DFT results

Compound & Symmetry & System & experimental value & Method & Remark & Result \\
\hline
ordered Zr$_{0.5}$Ti$_{0.5}$B$_2$ & #191 & - & - & r2SCAN & - & (ρλ)_c 29.78 10⁻¹⁶ Ω m² \\
Br1 I2 Sc1 & #8 & - & - & LDA & - & bulk modulus B 10 GPa \\
Cs1 H1 Se1 & #6 & - & Cs1 H1 Se1 (Pm-3m): formation enthalpy -0.53 eV/atom (298 K) & r2SCAN+rVV10 & - & formation enthalpy -0.87 eV atom⁻¹ \\
Ca2 O1 Sn1 Sr1 & #123 & - & - & vdW-DF-cx & - & lowest ω$_{opt}$(Γ) (< 0 if imaginary) 93.79 1/cm \\
2H-copper aluminum dioxide & - & - & - & PBEsol & - & formation enthalpy -2.16 eV atom⁻¹ \\
B3 N2 P1 & #119 & external pressure of 20 GPa & - & PBEsol & - & lowest ω$_{opt}$(Γ) (< 0 if imaginary) 347.3 1/cm; lattice thermal conductivity at room temperature, averaged over x, y and z 336.9 W/(m K); in-plane (⊥ c) lattice thermal conductivity at room temperature 376.1 W/(m K); Tr(κ$_L$)/3 at room temperature with zero isotopic mass variance 378.3 W/(m K) \\
RbN$_3$ (rubidium azide) & #123 & using the CsN$_3$ cell parameters & - & HSE06 & - & calculated energy band gap 4.80 eV \\
K3H2F & I4/mmm & - & - & MS0 & - & mean atomic volume 21.2 Å³/atom \\
Sn3S5Se & P31m & - & - & rVV10 & - & elastic stiffness constant C$_{13}$ 17.31 GPa; elastic stiffness constant C$_{33}$ 32.35 GPa; elastic stiffness constant C$_{44}$ 9.90 GPa; Poisson's ratio (Voigt–Reuss–Hill average) 0.266 \\
ordered Sn$_{0.2}$Ge$_{0.1}$Si$_{0.7}$ & #160 & - & - & SCAN+rVV10 & - & calculated energy band gap 0.27 eV \\
Cs1 Na1 Se4 Y2 & #187 & - & - & PBEsol & - & mean atomic volume 28.2 Å³/atom \\
Cd3 Mg1 S6 Zn2 & #156 & - & - & r2SCAN & - & density 4.128 g/cm^3; mean nearest-neighbour distance 2.424 Å; cell parameter a 4.006 Å; unit cell dimension c 19.81 Å; average nearest-neighbor distance at the 4-coordinate S site 2.464 Å \\
Ag1 Pt8 & #139 & - & - & r2SCAN & - & mean atomic volume 15.4 Å³/atom \\
Cu3 Pd3 V2 & #21 & - & - & r2SCAN & not the ground state & average distance between Cu and its 12 nearest neighbours 2.668 Å \\
As1 Co2 Sb1 Se2 & #4 & using the Co$_2$SbAsS$_2$ cell parameters & - & PBEsol & without LO-TO splitting & highest phonon wavenumber at q = 0 (without LO–TO splitting) 359 1/cm \\
In2AlBN4 & I-4 & - & - & LAK & - & calculated min. direct gap 2.144 eV \\